DFT results

crystal	symmetry	system	functional	remark	E_surf [J/m²]
Cu2CdSiTeS3	#8	(111) slab	r2SCAN	-	0.4
Pr3Cu4Si4	Immm	(110) surface	r2SCAN	-	1.3
chromium selenide (Cr5Se8)	#12	(42-3) slab	r2SCAN	-	0.5
HfNi2Al5 intermetallic	#139	(114) slab, ISPIN = 1	r2SCAN+rVV10	-	1.9
yttrium platinum telluride (Y4PtTe)	#62	(001) slab	r2SCAN	-	0.8
titanium tantalum nitride (TiTaN)	#156	(01-13) slab	r2SCAN	-	3.0
magnesium indium sulfide (MgIn2S4)	#227	(310) slab	r2SCAN	-	0.6
LaIr2Al2 intermetallic	#129	(111) slab	r2SCAN	-	1.6
cesium molybdenum fluoride (Cs3MoF6)	#225	(111) slab	r2SCAN+U	-	0.2
lanthanum beryllium oxide (La2Be2O5)	#15	(100) slab	r2SCAN	-	1.1
calcium lead zirconium oxide (CaPbZr2O6)	#26	(011) slab	r2SCAN	-	1.1
NaBa3Ti5Ta3O21	#36	(112) slab	r2SCAN	-	1.1
mercury beryllium telluride (Hg2BeTe3)	#9	(22-1) slab	r2SCAN+rVV10	-	0.4
YMgPd intermetallic	#189	(20-21) slab	r2SCAN	-	1.1
petedunnite (CaZnSi2O6)	C2/c	(11-1) surface	r2SCAN	-	1.0
AgMg2InTe4	I-42m	(101) surface	r2SCAN+rVV10	-	0.5
MgZr5Ru6	P-3m1	(11-20) surface	r2SCAN	-	2.3
ZnSnSb2	I-42d	(213) surface	r2SCAN	may be polar	0.6
Li4BaPd2	P42/mnm	(211) surface	r2SCAN	-	0.6
thallium vanadium oxide (TlV3O8)	#11	(001) slab	r2SCAN	-	0.1
yttrium gallium sulfide (Y3GaS2)	#12	(10-1) slab	r2SCAN	-	0.8
Al4SiO8	#12	(001) slab	r2SCAN	-	1.2
strontium rhodium silicide (SrRh6Si4)	#187	(11-21) slab	r2SCAN	-	1.9
zirconium nitride (Zr4N3)	#12	(201) slab	r2SCAN	-	1.9